Calculated properties

1T-germanium ditelluride (11-22) surface by r²SCAN+rVV10 (remark: perhaps lowered by a distortion) → specific surface energy 0.2 J/m^2
α-niobium dioxide (space group #88), S interstitial defect (S_{i}) by r²SCAN, against HSE06's band edges → acceptor charge transition level referenced to the VBM 1.21 eV
CaCuSb (space group #194) by r²SCAN → energy cost of the most favourable interchange of two atoms of different species 2.93 eV
GeICl3 (space group #11) by r²SCAN+rVV10 → bulk modulus K 7 GPa